first intermediate in the aqueous cleavage of the Si-Si bond of SiF3-SiH2PH2 (a cluster model of phosphorus-doped silicon) by OH⁻, 3 further explicit waters, etchant at 1 mol/L, associative path; at this point: adduct by B3LYP-D4/C-PCM => Si(central)–Si(leaving) bond length 2.350 angstrom, new Si–O bond length 1.659 angstrom, bond angle between the newly attached and departing groups 121 deg
the second intermediate in the aqueous cleavage of the Si-Si bond of SiF3-SiH2SiH3 (a cluster model of silicon) by HF2⁻, 3 further explicit waters, etchant at 1 mol/L, associative path; at this point: adduct by B3LYP-D4/C-PCM => Si(central)–Si(leaving) bond length 2.398 angstrom